PBEsol predicts that tetragonal Ti₂Nb₃Ni₅ [P4/mmm, tetragonal] has a volume of 13.5 Å³ per atom.
PET-OMat-S (machine-learned potential) predicts that orthorhombic PtCuPTe₂ [Cmc2₁, orthorhombic] (-1% (100) biaxial strain) has a volume of 21.8 Å³ per atom.
HSE06+D3 gives monoclinic C₃H₅ClN₂S [P2₁/c, monoclinic] a mean distance from the S site to its first shell of neighbours of 1.366 Å.
r2SCAN gives orthorhombic Ba₄SbI₅ [Immm, orthorhombic] a formation energy of -2.03 eV per atom.
HSE06 gives triclinic FePdSe₄ [P1̄, triclinic] (remark: doubtful: it includes the strain energy of another functional's geometry) an energy relative to the P21/c order of -9.221 meV/atom.
PBEsol predicts that Sr2PtCoSi2 [P-4m2] has a volume of 22.6 Å³ per atom.
r2SCAN predicts that triclinic In₃Ga₃P₂Sb₃As [P1, triclinic] has a lattice constant a of 6.031 Å, a lattice constant b of 6.082 Å, a lattice constant c of 9.527 Å, a density of 5.284 g/cm³ and a mean distance to the nearest neighbour of 2.542 Å.
vdW-DF2 gives PAt3 [R-3] (remark: doubtful: it relaxed to a cell whose proportions differ from the given one's by over 8%) an elastic constant C13 of 4.07 GPa, an elastic constant C33 of 10.35 GPa, an elastic constant C44 of 3.07 GPa and a Poisson's ratio (Hill average) of 0.284.